Computed values

solid Cr(C5H5)(allyl)(CO)2, molecular crystal, space group P21/c, 8 formula units per primitive cell, an ordered model of a disordered crystal by rev-vdW-DF2 (remark: this method missed its lab check on differences between like compounds; melting and decomposition are ignored; this method overstates metal-organics' vapor pressures, on average over tenfold; this functional's sublimation energies depend on the pseudopotentials) => log10 vapour pressure (Pa) at 25 °C -0.3, log10 vapour pressure (Pa) at 75 °C 1.9, log10 vapour pressure (Pa) at 125 °C 3.6, temperature for a sublimation pressure of 1 Torr 353 K
solid Nb2(OiPr)8(OMe)2, molecular crystal, space group P-1, 1 formula unit per primitive cell, hypothetical packing copied from the Ta analogue by r²SCAN+rVV10//rev-vdW-DF2 (remark: the same calculation in rev-vdW-DF2 missed its lab check on differences between like compounds; melting and decomposition are ignored; a very soft mode may overstate the entropy and pressure) => log10 vapour pressure (Pa) at 25 °C -5.4, log10 vapour pressure (Pa) at 75 °C -1.7, log10 vapour pressure (Pa) at 125 °C 1.0, log10 vapour pressure (Pa) at 175 °C 3.1, temperature for a sublimation pressure of 1 Torr 423 K